{"formula": "Au5Li4", "sg": "I4/mmm", "xc": "PET-MAD-S 1.6 (machine-learned potential)", "volume [Å³ per atom]": 16.5}
{"formula": "FeCoZn", "sg": "P63/mmc", "xc": "PET-OMat-S (machine-learned potential)", "volume [Å³ per atom]": 12.1}
{"formula": "Hf3TiN2", "sg": "Amm2", "case": "-1% biaxial strain in the (001) plane", "xc": "r2SCAN", "longest distance from Ti to its first shell of neighbours [Å]": 2.132, "strain normal to the (001) plane [%]": 0.588}
{"formula": "C2H8CdI2N4O2", "sg": "No. 14", "xc": "SevenNet-l3i5+D3(BJ) (machine-learned potential)", "remark": "without LO-TO splitting", "highest zone-center phonon [cm⁻¹]": 3518}
{"formula": "RuO4 (ruthenium tetroxide)", "sg": "No. 15", "case": "(001) in-plane biaxial strain of -1%", "xc": "r2SCAN+rVV10", "remark": "doubtful", "hole mass (harmonic mean over directions) [m_e]": 4.377}
{"formula": "AgAlGeO4", "sg": "No. 82", "case": "I-4 configuration, 33% heteroatomic pairs", "xc": "HSE06", "formation energy [eV per atom]": -1.88}
{"formula": "Cd3MgZn2Se5Te", "sg": "No. 8", "xc": "HSE06", "lattice constant a [Å]": 14.16, "lattice constant b [Å]": 4.269, "lattice constant c [Å]": 12.07, "density [g/cm³]": 5.106, "mean distance to the nearest neighbour [Å]": 2.550, "β of the conventional cell [°]": 115.3}
{"formula": "spinel trinickel tetrasulfide", "case": "P = 12 GPa", "xc": "LAK", "theoretical band gap [eV]": 0.00}
{"formula": "CuCoP2O7", "sg": "No. 5", "case": "P = 8 GPa", "xc": "LDA+U", "largest spin moment on one atom [μB]": 2.719}
{"formula": "TiPt3Au2", "sg": "No. 65", "xc": "PET-OMat-S (machine-learned potential)", "remark": "without LO-TO splitting", "highest zone-center phonon [cm⁻¹]": 227}
{"formula": "MoNi5", "sg": "No. 189", "xc": "HSE06", "remark": "doubtful: it includes the strain energy of another functional's geometry", "formation energy [eV per atom]": 0.15}
{"formula": "Mg2HgSe2Te", "sg": "Cm", "xc": "optPBE-vdW", "volume [Å³ per atom]": 30.6}
{"formula": "VTi2Si3C6", "sg": "P3m1", "case": "at 4 GPa", "xc": "r2SCAN", "theoretical band gap [eV]": 0.00}
{"formula": "PdAuSb2", "sg": "P-3m1", "case": "at 1 GPa", "xc": "PBEsol", "density of states within about 0.2 eV of the Fermi level [states/eV per atom]": 0.414, "mean Fermi velocity [10⁵ m/s]": 7.629}
{"formula": "TaPd", "sg": "No. 221", "xc": "HISS", "volume [Å³ per atom]": 16.5}
{"formula": "LiIrS2", "sg": "P-3m1", "xc": "MACE-MPA-0+D3(BJ) (machine-learned potential)", "formation energy [eV per atom]": -0.84}
{"formula": "RhC6N6H3", "sg": "No. 162", "case": "(0001) in-plane biaxial strain of +2.4%", "xc": "GLLB-SC", "remark": "doubtful", "electron effective mass [electron masses]": 1.96}
{"formula": "CoTe (cobalt(II) telluride)", "sg": "No. 87", "xc": "LDA (VWN)", "theoretical band gap [eV]": 0.00}
{"formula": "In2GaN3", "sg": "No. 115", "xc": "PET-OMAD-S+D3(BJ) (machine-learned potential)", "formation energy [eV per atom]": -0.23}
{"formula": "Sr2RuCuZn6", "sg": "No. 12", "case": "(001) in-plane biaxial strain of +1%", "xc": "WC", "theoretical band gap [eV]": 0.00}
{"formula": "TiFeAs", "sg": "No. 189", "xc": "PBEsol", "density [g/cm³]": 7.564, "mean distance to the nearest neighbour [Å]": 2.424, "lattice constant a [Å]": 6.087, "lattice constant c [Å]": 3.667, "mean distance from the Ti site to its 15 nearest neighbours [Å]": 2.838}
{"formula": "LuScCu2O2Se2", "sg": "No. 99", "case": "P = 10 GPa", "xc": "HSE06+BSE", "refractive index at 589 nm with excitons": 3.019}
{"formula": "Al3Ga3S6TeSe2", "sg": "No. 8", "case": "(001) in-plane biaxial strain of +2%", "xc": "LDA", "electron effective mass [electron masses]": 0.23}
{"formula": "Cr3Si-type triniobium aluminide", "case": "P = 3 GPa", "xc": "PET-OMAD-S (machine-learned potential)", "volume [Å³ per atom]": 16.7}
{"formula": "Sr2AlTaO6", "sg": "P4/mmm", "case": "P4/mmm order with 67% unlike pairs", "xc": "r2SCAN", "median energy of the optical transitions [eV]": 9.389, "energy relative to the Fm-3m order [meV/atom]": 50.28}
{"formula": "Bi8SeS5Te6", "sg": "No. 6", "xc": "r2SCAN+D4", "remark": "doubtful: it includes the strain energy of another functional's geometry", "formation energy [eV per atom]": -0.38}
{"formula": "GaP", "sg": "R-3m", "case": "+1.5% shear strain between [11-20] and [1-100]", "xc": "LDA", "energy relative to the unstrained cell [meV/atom]": 0.798, "shear stress [GPa]": 0.864}
{"formula": "InGa3Al3As7", "sg": "No. 160", "xc": "RS-DDH+SOC", "theoretical smallest direct gap [eV]": 0.911}
{"formula": "Ti3Pt4Bi4", "sg": "No. 121", "xc": "evGW0@r2SCAN", "theoretical smallest direct gap [eV]": 1.035}
{"formula": "RuIr2Si2", "sg": "No. 164", "xc": "PBEsol", "lowest optical phonon at the zone centre (negative if imaginary) [cm⁻¹]": 123.4}
{"formula": "Fe3Ni5", "sg": "No. 166", "case": "(0001) in-plane biaxial strain of -1.6%", "xc": "MEAM (force field)", "volume [Å³ per atom]": 11.1}
{"formula": "Cr2O3", "sg": "Immm", "case": "spins up-up-down", "xc": "HSE06", "magnetic moment [μB per atom]": 0.40}